First-principles data

compound, space group, case, functional, remark, result
Ba2Au4Ga3Sn, C222, -, hybrid DFT (HSE06), -, density of states within about 0.4 eV of the Fermi level 0.398 states/eV per atom
Sr2In2Bi2As, C2/m, "bismuth-site lead, 1 out of 8", hybrid DFT (HSE06), -, density of states within about 0.4 eV of the Fermi level 0.276 states/eV per atom
BaSn4Sb2, R-3m, "neutral vacant tin site (4-fold site), 28-site supercell", HSE03+SOC, doubtful, density of states within about 0.4 eV of the Fermi level 0.357 states/eV per atom
ScZr3N, Pm-3m, -, DFT-PBEsol, -, density of states within about 0.4 eV of the Fermi level 0.899 states/eV per atom
Hf2MoPtSi2, Pmn21, "Zr substituting for Hf (9-fold site), 1 in 8", DFT-PBEsol, -, density of states within about 0.4 eV of the Fermi level 0.565 states/eV per atom
Sr2AuSb, P4/mmm, -, r2SCAN+SOC, -, density of states within about 0.4 eV of the Fermi level 0.294 states/eV per atom
Sc3RuGa3Ge2, P31m, "neutral gallium-on-germanium antisite defect, 54-site supercell", hybrid DFT (HSE06), -, density of states within about 0.4 eV of the Fermi level 0.202 states/eV per atom
BaMn2Al9, P6/mmm, "aluminum-site tin (2-fold site), Sn doping level: 3.7%", DFT (r2SCAN), -, density of states within about 0.4 eV of the Fermi level 0.322 states/eV per atom; spin polarisation near the Fermi level -48.05 %; net spin moment of the cell 10.91 μB; largest spin moment on one atom 2.110 μB
W3Ru, Pm-3n, "tungsten-site vanadium, 1 out of 24", r2SCAN+SOC, -, density of states within about 0.4 eV of the Fermi level 0.889 states/eV per atom
cubic Laves phase TiCr2, -, -, rev-vdW-DF2, -, density of states within about 0.4 eV of the Fermi level 0.709 states/eV per atom
CoPt7, Fm-3m, -, DFT (r2SCAN), doubtful, density of states within about 0.4 eV of the Fermi level 0.969 states/eV per atom; spin polarisation near the Fermi level -15.40 %
Hf3Nb4C2N5, P1, "nitrogen-site selenium (site 3 of 5), 1 out of 10", DFT (r2SCAN), "doubtful: the cells may differ in a second way, such as a distortion that only some of them made, so their differences needn't come from the stated change", density of states within about 0.4 eV of the Fermi level 0.293 states/eV per atom
MgScAu4Al2, R-3m, "neutral gold-on-aluminum antisite defect, 32-site supercell", DFT (r2SCAN), -, density of states within about 0.4 eV of the Fermi level 0.371 states/eV per atom
Y2Co3Ge, R-3m, "neutral cobalt-on-yttrium antisite defect, 24-site supercell", hybrid DFT (HSE06), "doubtful: the cells may be in different spin or electronic states, so their differences needn't come from the stated change", density of states within about 0.4 eV of the Fermi level 0.347 states/eV per atom
Sb2CrS6, P-1, "sulfur-site selenium (next to 1 Cr and 2 Sb), 1 out of 24", r2SCAN+rVV10, -, density of states within about 0.4 eV of the Fermi level 0.307 states/eV per atom; net spin moment of the cell 9.793 μB; largest spin moment on one atom 2.927 μB
Ti3Bi, C2/c, "titanium-site hafnium (10-fold site), 1 out of 24", hybrid DFT (HSE06), -, density of states within about 0.4 eV of the Fermi level 0.680 states/eV per atom
Ti3Ga5, Pmmm, "neutral Ga-on-Ti antisite (next to 10 Ga and 2 Ti), 32-atom cell", r2SCAN+SOC, -, density of states within about 0.4 eV of the Fermi level 0.458 states/eV per atom
Ta5TiC5Si, Cm, "carbon-site oxygen (site 4 of 5), O doping level: 10%", DFT (r2SCAN), -, density of states within about 0.4 eV of the Fermi level 0.328 states/eV per atom
Ti3Zn3N, Fd-3m, "titanium-site zirconium, 1 out of 12", WC, -, density of states within about 0.4 eV of the Fermi level 0.724 states/eV per atom
TaNb2MoC2, P3m1, "carbon-site boron (next to 6 Nb), 1 out of 8", DFT (r2SCAN), -, density of states within about 0.4 eV of the Fermi level 0.349 states/eV per atom
SnSiGe2, P3m1, "neutral Ge-on-Si antisite (next to 1 Ge and 3 Sn), 32-atom cell", PBEsol+D3(BJ), -, density of states within about 0.4 eV of the Fermi level 0.108 states/eV per atom
Sc4Te4Se, C2/m, -, r2SCAN+SOC, -, density of states within about 0.4 eV of the Fermi level 0.461 states/eV per atom
TaW4N5, P-6m2, "nitrogen-site selenium (site 1 of 3), 1 out of 20", r2SCAN+SOC, "doubtful: the cells may differ in a second way, such as a distortion that only some of them made, so their differences needn't come from the stated change", density of states within about 0.4 eV of the Fermi level 0.384 states/eV per atom
TiTaCr4, F-43m, "titanium-site niobium, 1 out of 4", BEEF-vdW, -, density of states within about 0.4 eV of the Fermi level 0.894 states/eV per atom